WGe$_2$ (Pnma), (001)-oriented surface by r²SCAN → work function 4.72 eV
CrTi$_2$N$_3$ (Immm), (130)-oriented surface by GGA-PBEsol → work function 3.32 eV
ordered Sn$_{0.8}$Ge$_{0.2}$ (Imma), (107)-oriented surface by r²SCAN → work function 4.58 eV
NiPd2Zn (Fm-3m), (100) surface by r²SCAN → work function 4.50 eV